| crystal | symmetry | system | theory | remark | result |
|---|---|---|---|---|---|
| ULi5S5 | C2/m, no. 12 | - | r²SCAN | without LO-TO splitting | highest Γ-point phonon frequency 405 cm⁻¹ |
| Zn2GeSiAs4 | P2221 | (101) surface | r²SCAN | - | surface formation energy 0.74 J/m2 |